Calculated properties

Within vdW-DF3-opt2, a two-dimensional (2D) nanosheet of GaB3N2P2 (in-plane uniaxial ε = +2%, ⊥ shortest lattice translation) is found to have a calculated E_g (direct) of 2.025 eV.

Within HSE06@PBE, SnGe3O8 [C2/m] (+2% uniaxial strain along [100], other dimensions held) is found to have a calculated E_g (direct) of 2.924 eV.

zinc-blende CdSe [F-43m] was studied in PBEsol, where its calculated E_g (direct) equals 0.473 eV. Experiment gives it a band gap of 1.7 eV (zincblende, 300 K).

Within r²SCAN, LiBa2CuAs2 [P-6m2] is found to have a calculated E_g (direct) of 0.790 eV.

Pb2MgS3 [I4/mmm] was studied in HSE06, where its calculated E_g (direct) equals 1.797 eV.

Y2SeH4 [R-3m] was studied in r²SCAN, where its calculated E_g (direct) equals 1.807 eV.

Within SCAN0, Hg3ZnSe2Te2 [R3m] is found to have a calculated E_g (direct) of 0.524 eV.

Within HSE06, Ba2InGaO5 [Cm] (+1% biaxial strain parallel to (001)) is found to have a calculated E_g (direct) of 3.638 eV.

Within DSH, BaNiO3 [P63mc] (+2.25% equibiaxial strain in (0001), other strain components zero) is found to have a calculated E_g (direct) of 4.126 eV.

AuIF6 [Immm] was studied in PBEsol, where its calculated E_g (direct) equals 1.562 eV.

Within B3LYP, Pb2Li2STeF2 [P4mm] (using the Ba2Li2STeF2 cell parameters) is found to have a calculated E_g (direct) of 2.279 eV and a median ħω of optical transitions of 5.416 eV.

Within DD-RSH-CAM, LaCuS2 [P63/mmc] is found to have a calculated E_g (direct) of 4.326 eV and a median ħω of optical transitions of 7.867 eV.